Calculations on TiGe3C4 (P3m1) with GGA-PBEsol yield a formation energy of 0.3 eV per atom.

Calculations on InGaAl2N4 (Amm2) with LDA (remark: doubtful: it includes the strain energy of another functional's geometry) yield a formation energy of -1.2 eV per atom.

Calculations on Na4Zn (I4/mmm) with r²SCAN yield a C44 of 7.07 GPa, a Poisson's ratio νH in the Hill approximation of 0.345, an aggregate compressional wave velocity VP of 2.980 km/s, a transverse elastic wave velocity in the polycrystal of 1.451 km/s and a Debye temperature ΘD from the average sound velocity of 154.4 K.

Calculations on Pd3AuZn4 (P4/mmm) with GGA-PBEsol yield an average DOS within approximately ±0.2 eV of the Fermi level of 0.242 states/eV per atom.

Calculations on potassium tricyanomethanide (P-1) with HSE06+BSE yield a ground-state direct-exciton binding energy of 3.212 eV and an energy of the lowest optically active exciton of 3.846 eV.

Calculations on α-zirconium monosilicide with GGA-PBEsol yield a formation energy of -1.0 eV per atom. Experiment gives it a formation enthalpy of -37 kcal/mol (FeB type, 298 K).

Calculations on Sb2AlP2As (P-3m1) with PET-OMat-S (machine-learned potential) yield a C44 of 55.25 GPa, a Poisson's ratio νH in the Hill approximation of 0.289, an aggregate compressional wave velocity VP of 5.050 km/s, a transverse elastic wave velocity in the polycrystal of 2.749 km/s and a Debye temperature ΘD from the average sound velocity of 330.3 K.

Calculations on B3N2As (P3m1) (2 GPa) with rev-vdW-DF2 yield an average DOS within approximately ±0.2 eV of the Fermi level of 0.082 states/eV per atom.

Calculations on Mg3SiO (Pm-3m) with HSE yield a computed band gap of 0.0 eV.

Calculations on zinc diarsenide (P-3m1) with GGA-PBEsol yield a formation energy of 0.1 eV per atom. In the lab, ZnAs2 (P21/c) shows a formation enthalpy of -7.6 kcal/mol, or -0.11 eV/atom (298 K).

With SevenNet-l3i5 (machine-learned potential), we obtain for VCu3 (Pm-3m) an isotropic shear modulus μ (Hill approximation) of 56.27 GPa, a polycrystalline Young's modulus (Hill) of 151.2 GPa, a C11 of 200.5 GPa, a C12 of 140.8 GPa, a C44 of 85.87 GPa and a Poisson's ratio νH in the Hill approximation of 0.343.

Calculations on YTaC2 (R-3m) with PET-OMat-S (machine-learned potential) yield a K0 of 205 GPa.

With GGA-PBEsol, we obtain for VNbW2C2 (Pm) an aggregate compressional wave velocity VP of 6.421 km/s, a transverse elastic wave velocity in the polycrystal of 3.671 km/s and a Debye temperature ΘD from the average sound velocity of 526.7 K.

Calculations on YCuIn3 (I4mm) with PET-MAD-S 1.6 (machine-learned potential) yield an isotropic shear modulus μ (Hill approximation) of 26.28 GPa, a polycrystalline Young's modulus (Hill) of 70.28 GPa, a C11 of 108.7 GPa, a C12 of 40.46 GPa, a C13 of 61.21 GPa and a C33 of 105.7 GPa.

With GGA-PBEsol, we obtain for Na2BaSnO4 (I-42m) a formation energy of -1.9 eV per atom.

Calculations on ZrSnBr8 (P2) with MACE-MPA-0+D3(BJ) (machine-learned potential) yield a lowest zone-center optical phonon frequency (negative if imaginary) of 31.68 cm⁻¹.